Q: What does DD-PBE0 on HSE06 geometries give for Ga on Zr's site next to a vacancy of O in monoclinic ZrO2 (space group P21/c) (charge -2, spin 1/2, on the O site with 3 Zr at a mean 2.09 Å, about C1 symmetry, nucleus: Zr with 7 O at 2.04 to 2.27 Å, 3.46 Å from the atom with the most spin) (remark: not checked against measurements)?
A: The quadrupole coupling eQVzz/h of ⁹¹Zr is -26.0 MHz.

Task: estimate the HSE06 result for a complex of nitrogen on the oxygen site and tungsten on the hafnium site in ordered Hf₀.₅Zr₀.₅O₂ (space group No. 7) (polar orthorhombic phase, Hf and Zr in alternate (001) planes, charge -1, spin 1, on the O site with 2 Hf and 2 Zr at a mean 2.19 Å, about C1 symmetry, nucleus: Zr with 6 O at 2.11 to 2.33 Å and 1 N at 2.18 Å, 3.35 Å from the atom with the most spin) (remark: not checked against measurements).
Answer: quadrupole coupling eQVzz/h of ⁹¹Zr 30.0 MHz and field-gradient asymmetry η 0.46

Q: What does HSE06 give for a complex of lanthanum on the zirconium site and an oxygen-site vacancy in zircon-type ZrSiO₄ (charge 0, spin 1/2, about Cs symmetry, nucleus: Zr with 8 O at 2.10 to 2.28 Å, 3.64 Å from the atom with the most spin) (remark: this charge is never the stable one)?
A: The quadrupole coupling eQVzz/h of ⁹¹Zr is 24.2 MHz, the field-gradient asymmetry η is 0.60, the net spin on the atom (in its Voronoi cell) is 0.011 electrons, the net s spin on the atom (in its PAW sphere) is 0.003 electrons, the net p spin on the atom (in its PAW sphere) is 0.001 electrons and the net d spin on the atom (in its PAW sphere) is 0.007 electrons.

Q: What does DD-PBE0 on HSE06 geometries give for Zn on Al's site next to Zr on Al's site in wurtzite AlN (space group P63mc) (charge +1, spin 1/2, about Cs symmetry, nucleus: Zr with 5 N at 2.03 to 2.93 Å, part of the defect, 4.98 Å from the atom with the most spin)?
A: The quadrupole coupling eQVzz/h of ⁹¹Zr is -15.1 MHz and the net spin on the atom (in its Voronoi cell) is 0.004 electrons.